- bare wurtzite ZnO(10-10), surface Zn atom (bonded to 3 O, and to F of the adsorbate; 0.1 Å above the adsorbate-free surface's top heavy atom; Zn-O 1.96 to 2.09 Å, Zn-adsorbate F 1.90 Å) beside reacted NF3 (split into FN (on O) and 2 × F (on Zn)), coverage 0.75 per nm²: r2SCAN ΔSCF on r2SCAN+rVV10 geometries (remark: its lab check passed, but had no case like this; other products may be lower) Zn 2p3/2 binding energy shift relative to the substrate peak 0.73 eV, Zn 2p3/2 CLS in the initial-state approximation, relative to the substrate peak 0.35 eV, final-state component of the Zn 2p3/2 CLS (referenced to the substrate line) 0.38 eV
- bare zinc-blende ZnS(110), surface Zn atom (bonded to 2 S, and to 2 Cl of the adsorbate; 0.3 Å below the adsorbate-free surface's top heavy atom) beside reacted SiCl4 (split into Cl3Si (on S and Zn) and Cl (on Zn)), coverage 0.82 per nm²: PBEsol ΔSCF on r2SCAN+rVV10 geometries (remark: its lab check passed, but had no case like this; other products may be lower) Zn 2p3/2 binding energy shift relative to the substrate peak 0.44 eV